Simulation summary

r2SCAN predicts that VMo2 in P-3m1, no. 164 has a lattice constant a of 4.364 Å, a lattice constant c of 2.691 Å, a density of 9.088 g/cm³, a mean distance to the nearest neighbour of 2.671 Å and a mean distance from V to its 8 nearest neighbours of 2.681 Å.
r2SCAN predicts that CuF2 in P42/mnm has a lattice constant a of 4.520 Å, a lattice constant c of 3.276 Å, a density of 5.038 g/cm³, a mean distance to the nearest neighbour of 1.882 Å and a mean distance from Cu to its 6 nearest neighbours of 2.027 Å. As measured, CuF2 (P21/c) has a density of 4.85 g/cm³.